First-principles data

tetragonal titanium monoaluminide (TiAl) (P4/nmm, No. 129), (100)-oriented surface, 8.4 Å thick; DFT (LDA); theoretical E_gap: 0.00 eV [experiment: bulk TiAl (phase not stated): band gap 0 eV (metallic, no gap)]
Mo2SeTe3 (P3m1), Bi substituting for Te (site 1 of 3), 1 in 12; optB88-vdW (remark: doubtful: it includes the strain energy of another functional's geometry); substitution energy E_sub: 1.41 eV
orthorhombic ZrSi2N4 (Imma, No. 74); DFT-PBE; theoretical E_gap: 0.20 eV
orthorhombic Ta2V (Fmmm, No. 69), (001)-oriented surface, 13.3 Å thick; DFT (LDA); theoretical E_gap: 0.00 eV
rhombohedral InBP2 (R3m, No. 160), (11-20)-oriented surface, 5.4 Å thick; PET-MAD-S 1.6 (machine-learned potential); surface energy per unit area: 0.33 J/m2
LiBaBi (P-62m), (10-10) surface, 7.3 Å film; revTPSS; E_vac − E_CBM: 2.23 eV
Al7InP3As2Sb3 (Pm); DFT-PBEsol; harmonic average of the effective mass of holes over crystal directions: 0.225 m_0; ΔE_mix vs. Pm In8P3As2Sb3 and Pm Al8P3As2Sb3: 11.08 meV atom⁻¹
ZnGeN2 (R3m), (11-20) surface, 9.5 Å film; PBE+D3; ionization potential: 5.21 eV
hexagonal titanium(IV) oxide (TiO2) (P6222, No. 180), substitutional N on the O site (N(O)), N doping level: 16.7%; DFT-PBEsol; unit-cell parameter a: 5.725 angstrom; lattice parameter c: 6.362 angstrom; average distance from the dopant site to its 2 nearest neighbors: 1.877 angstrom; change in cell volume per atom: 2.407 %
orthorhombic WOS (Cmmm, No. 65), (100)-oriented surface, 10.4 Å thick; PW91; N(E) within ~0.2 eV of E_F: 0.674 states/eV per atom
orthorhombic palladium diselenide, neutral Se-on-Pd antisite (Se(Pd)), Pd-rich case, periodic cell with 24 atoms; optB88-vdW (remark: doubtful: it includes the strain energy of another functional's geometry); defect formation enthalpy ΔH_f: 2.15 eV
RbAuO (I4/mmm); DFT-PBEsol; cell volume per atom: 23.6 Å³ per atom